Computed values

the Ti-Co-Bi compound TiCoBi (F-43m, cubic) (with the lattice vectors of ZrCoBi) was studied in DFT (r2SCAN) (remark: doubtful), where its net moment equals 0.00 μB per atom.